First-principles data

Task: estimate the r2SCAN+rVV10 result for the europium rhodium boride EuRh₃B in Pm3̄m.
Answer: ρ_calc 10.56 g/cm^3, decomposition energy (negative if stable) 29 meV atom⁻¹, atomisation energy per atom 5.77 eV per atom and total density of states (TDOS) at EF 1.63 per eV per atom

Task: estimate the r2SCAN meta-GGA result for MnIr2 in Cmmm.
Answer: ρ_calc 17.57 g/cm^3, decomposition energy (negative if stable) 23 meV atom⁻¹, atomisation energy per atom 6.13 eV per atom and total density of states (TDOS) at EF 0.58 per eV per atom

Task: estimate the r2SCAN+rVV10 result for Bi₄SiTe₇ in P3̄m1.
Answer: ρ_calc 7.31 g/cm^3, decomposition energy (negative if stable) 77 meV atom⁻¹ and atomisation energy per atom 2.86 eV per atom

Q: What does r2SCAN meta-GGA give for the titanium iron silicide Ti₂Fe₃Si in P6₃/mmc?
A: The ρ_calc is 6.25 g/cm^3, the decomposition energy (negative if stable) is -46 meV atom⁻¹, the atomisation energy per atom is 5.16 eV per atom and the total density of states (TDOS) at EF is 0.36 per eV per atom.

Q: What does r2SCAN meta-GGA give for L21 GaCu₂Sc?
A: The ρ_calc is 6.97 g/cm^3, the decomposition energy (negative if stable) is 21 meV atom⁻¹, the atomisation energy per atom is 4.06 eV per atom and the total density of states (TDOS) at EF is 0.32 per eV per atom.

Q: What does r2SCAN meta-GGA give for the Mn-Co compound Mn₈Co in I4/mmm?
A: The ρ_calc is 6.52 g/cm^3, the decomposition energy (negative if stable) is 35 meV atom⁻¹, the atomisation energy per atom is 3.43 eV per atom and the total density of states (TDOS) at EF is 0.72 per eV per atom.

Q: What does r2SCAN meta-GGA give for the Tc-Co-In compound TcCo₅In₂ in I4/mmm?
A: The ρ_calc is 9.40 g/cm^3, the decomposition energy (negative if stable) is 192 meV atom⁻¹, the atomisation energy per atom is 4.18 eV per atom and the total density of states (TDOS) at EF is 0.52 per eV per atom.

Q: What does r2SCAN meta-GGA give for the Fe-Ir compound Fe₁₁Ir₅ in P4/mmm?
A: The ρ_calc is 12.60 g/cm^3, the decomposition energy (negative if stable) is 2 meV atom⁻¹, the atomisation energy per atom is 5.60 eV per atom and the total density of states (TDOS) at EF is 0.40 per eV per atom.

Task: estimate the r2SCAN meta-GGA result for the Mn-Cu-Sn compound MnCu₄₇Sn₁₆ in Cm.
Answer: ρ_calc 9.09 g/cm^3, decomposition energy (negative if stable) 33 meV atom⁻¹, atomisation energy per atom 3.70 eV per atom and total density of states (TDOS) at EF 0.25 per eV per atom

Q: What does r2SCAN+rVV10 give for the strontium calcium magnesium phosphide SrCaMgP₂ in Cmc2₁?
A: The ρ_calc is 2.89 g/cm^3, the decomposition energy (negative if stable) is -20 meV atom⁻¹ and the atomisation energy per atom is 3.89 eV per atom.

Task: estimate the r2SCAN meta-GGA result for the cobalt titanium sulfide CoTi₄S₈ in C2/m.
Answer: ρ_calc 3.66 g/cm^3, decomposition energy (negative if stable) -5 meV atom⁻¹, atomisation energy per atom 5.04 eV per atom and total density of states (TDOS) at EF 0.30 per eV per atom

Experimentally, Cu3AsSe4 (I-42m) has a density of 5.61 g/cm³.
Q: What does r2SCAN meta-GGA give for Cu3AsSe4 in I-42m?
A: The ρ_calc is 5.64 g/cm^3, the decomposition energy (negative if stable) is -8 meV atom⁻¹, the atomisation energy per atom is 3.28 eV per atom and the total density of states (TDOS) at EF is 0.25 per eV per atom.